DFT results

According to DFT-r2SCAN, vacancy-mediated migration of rhenium in Nb₄N₃ in I4/mmm (on Nb's site, paired with a vacancy of Nb) has a Q_Bader(Re), lowest-energy state of 0.56 e, a m_Re, lowest-energy state of 0 μB, a ΔV_rel (ground state) of -6.8 Å3 and a shortest Re-N distance in the lowest-energy state of 2.03 Å.
At the DFT-r2SCAN level, a rhenium dopant on an iridium site in AlIr in Pm-3m shows a q_Bader(Re) of -2.47 e, a Re magnetic moment of 0 μB, a relaxation volume of 0.1 Å3, a shortest Re-Al interatomic distance of 2.56 Å and a shortest Re-Ir interatomic distance of 3.03 Å.